Calculated properties

* Cd3Y3PtCu2 in P-62m: r²SCAN density 8.009 g/cm³, mean distance to the nearest neighbour 2.834 Å, lattice constant a 7.402 Å, lattice constant c 4.047 Å, mean distance from Cd to its 12 nearest neighbours 3.124 Å
* PuTa2Rh9 in P-3m1: GGA-PBEsol density 14.45 g/cm³, mean distance to the nearest neighbour 2.720 Å, lattice constant a 5.491 Å, lattice constant c 6.742 Å, mean distance from Pu to its 12 nearest neighbours 2.767 Å, mean distance from Ta to its 12 nearest neighbours 2.738 Å
* Fe2Rh3Au3Al4 in I4/mmm: GGA-PBEsol density 10.99 g/cm³, mean distance to the nearest neighbour 2.627 Å, lattice constant a 3.956 Å, lattice constant c 21.62 Å, mean distance from Rh to its 8 nearest neighbours 2.676 Å, mean distance from Au to its 8 nearest neighbours 2.675 Å
* HfTi2Te6 in P-31m: r2SCAN+D3(BJ) density 6.797 g/cm³, mean distance to the nearest neighbour 2.789 Å, lattice constant a 6.668 Å, lattice constant c 6.597 Å, mean distance from Ti to its 6 nearest neighbours 2.781 Å, mean distance from Hf to its 6 nearest neighbours 2.846 Å